DFT results

tetragonal zircon bismuth vanadium tetraoxide by DFT-HSE06 -> magnetic moment per atom 0.00 μ_B/atom